Computed values

According to r2SCAN meta-GGA, SnSiO4 (No. 65) (remark: without LO-TO splitting) has a highest Γ-point phonon frequency of 858 cm^-1.